{"compound": "SrCaBi4O8", "space_group": "Cm", "method": "r2SCAN+D3(BJ)", "a [Å]": 19.14, "lattice parameter b [Å]": 4.284, "c-axis length [Å]": 5.961, "density ρ [g cm⁻³]": 7.440, "avg. NN distance r_NN [Å]": 2.113, "lattice angle β of the conventional cell [°]": 94.44}
{"compound": "cubic AlCo₂Si", "space_group": "Fm3̄m, cubic", "system": "+1.6% biaxial strain in the (110) plane", "method": "DFT (PBEsol)", "cell volume per atom [Å^3/atom]": 11.0}